{"compound": "bilayer of GaSe-type GaInS2 (S-In-Ga-S from the bottom) on PtSe2 with its upper layer shifted 7/12 of the cell's long diagonal from AbC CbbC stacking", "system": "sites lettered from the bottom, anions in capitals, strained to a common lattice, AbC AccA is at 1/3", "method": "r2SCAN+rVV10", "remark": "not checked against measurements", "energy relative to AbC AccA stacking [meV per unit cell]": 9.24, "spacing of the atomic planes bounding the van der Waals gap [Å]": 3.154, "electrostatic potential jump from the vacuum below to the vacuum above [mV]": 440.2}
{"compound": "a bilayer of GaSe-type GaInS2 (S-Ga-In-S from the bottom) on SnS2 in AbC CbbC stacking", "system": "sites lettered from the bottom, anions in capitals, strained to a common lattice", "method": "r2SCAN+rVV10", "remark": "not checked against measurements", "energy relative to AbC AccA stacking [meV per unit cell]": 73.14, "spacing of the atomic planes bounding the van der Waals gap [Å]": 3.788, "electrostatic potential jump from the vacuum below to the vacuum above [mV]": -414.2}
{"compound": "antiparallel bilayer of GaSe-type InS on ZrSe2 midway between AbC AccA and AbC BaaB stacking", "system": "sites lettered from the bottom, anions in capitals, strained to a common lattice", "method": "DFT-LDA", "remark": "not checked against measurements", "energy relative to AbC AccA stacking [meV per unit cell]": 24.64, "spacing of the atomic planes bounding the van der Waals gap [Å]": 2.993, "electrostatic potential jump from the vacuum below to the vacuum above [mV]": -13.1}